Calculated properties

P substituting for Se (site 1 of 6) in TaWSSe3 in Cm (1 in 12) was studied in rVV10, where its DOS near E_F (about ±0.4 eV) equals 0.384 states/eV per atom.
Sn_Ni in Ti3NiS6 in P-31c, no. 163 (site fraction 1/4) was studied in GFN1-xTB (tight binding), where its DOS near E_F (about ±0.4 eV) equals 2.030 states/eV per atom.
YLuLa6O2 in Pmma, no. 51 was studied in GGA-PBEsol, where its DOS near E_F (about ±0.4 eV) equals 0.945 states/eV per atom.
Al_Sn in RhSn2 in Fm-3m, no. 225 (site fraction 1/16) was studied in OFR2, where its DOS near E_F (about ±0.4 eV) equals 0.422 states/eV per atom.